Calculated properties

compound & symmetry & functional & result \\
\hline
Sn$_4$Pd$_2$CaSr & #38 & r2SCAN & average interband ε₂ between 800 and 2500 nm 21 \\
monoclinic RbSO2F & P21/m & HSE06 & calculated band gap E$_g$ 5.80 eV \\
Zr3Zn & Pmma & r2SCAN & Bader volume averaged over Zr sites 20.6 Å³; Bader volume averaged over Zn sites 21.6 Å³ \\
Cd$_4$GeSe$_6$ & #9 & r2SCAN+rVV10 shifted to the HSE06 gap & refractive index at 4° from [001] at a wavelength of 589 nm 2.82; RI at 589 nm (along b) 2.83; 589 nm index of refraction with vibration direction approximately normal to (100) 2.87 \\